At the one-shot HSE06 on r2SCAN+rVV10 orbitals and geometries level, an unsupported (101) nanosheet comprising 12 cationic layers of orthorhombic Pca21-ZrO2 (polar c axis, 37 Å² surface cell with 3 H2O adsorbed per face and 1 H⁺ moved from the P+ face to the P− face) (remark: not checked against measurements) shows a γ_surf (mean of both faces, relative to the crystal and free H2O at 0 K) of -0.02 J/m², a formation energy relative to monoclinic P21/c bulk and gas-phase H2O at 0 K of 58.0 meV per cation and a bulk energy of the parent phase with respect to monoclinic P21/c bulk of 62.4 meV per cation. At the HSE06 level, V_O with added F near the a-Al2O3/a-In3GaZn2O8 interface (2.6 Å deep in a-In3GaZn2O8, measured from interface 1) (remark: one site in one model) shows a net spin moment of the cell at charge +1 of 0.00 Bohr magnetons, a d(F–In), shortest bond of the F atom, q = +1 of 2.112 Å and an IAO charge of the F atom, charge state +1 of -0.54 e. At the ωB97X-D3(BJ) level, gaseous Ge(dmamp)2⁺ (doublet, cation of: bis(1-dimethylamino-2-methyl-2-propoxo)germanium) shows an energy of zero-point vibrations of 11.087 eV. At the r2SCAN+rVV10 level, the 180° domain wall on (010) in polar orthorhombic (Pca21) Hf0.625Zr0.375O2 (with the tetragonal pattern reversed and the polar layers in register, which is locally Pbca, one random arrangement of 168 sites) shows an a-axis lattice parameter (single domain) of 5.245 Å, a lattice constant b (of a single domain) of 5.035 Å and a unit-cell parameter c in the single-domain state of 5.058 Å. According to LAK on r2SCAN geometries, a Zn atom (bonded to 4 O at 1.91 to 2.18 Å) in amorphous gallium zinc oxide with an atomic Ga:Zn ratio of 1:2 (non-defective cell, melt-quench realization 1) (remark: such values missed their lab check; a learned potential made the glass) has a C_Q(⁶⁷Zn) of 25.8 MHz. According to RPBE ΔSCF on r2SCAN+rVV10 geometries, a Ni atom (bonded to 4 O) of gaseous bis(acetylacetonato)nickel (Ni(acac)2) (single molecule in vacuum) (remark: its lab check passed, but lacked some of these elements; its calibration, in a metal, may not carry over; functionals disagree widely; less sure for a transition metal in a compound) has a Ni 2p3/2 binding energy (referenced to the vacuum level, calibrated to one measured line) of 859.38 eV. At the harmonic transition-state theory on RPBE//rev-vdW-DF2 level, Mo(OH)Cl* → MoCl* + OH* on the Mo/N-terminated β-Mo2N(001) surface shows a log₁₀ of the forward rate constant kf (s⁻¹) at 200 °C of 4.7, a log₁₀ of the forward rate constant kf (s⁻¹) at 300 °C of 6.3, a log₁₀ of the forward rate constant kf (s⁻¹) at 400 °C of 7.5 and a log10 of the reverse rate coefficient in s⁻¹ per surface site at 300 °C, for unit coverages of the reacting species of 10.4. At the r2SCAN + T-matrix and Boltzmann transport level, Al on C's site in 4H-SiC in P63mc (4H polytype, hexagonal (h) C site, charge -1, no free-carrier scattering, 1e20 defects/cm³, averaged over directions) (remark: this method missed its lab check on dopants that give free carriers; the defect's scattering is probably a little low) shows a relative decrease in lattice thermal conductivity κL at 300 K of 52 % and a defect-induced thermal resistivity at 300 K of 2.5 m K/kW.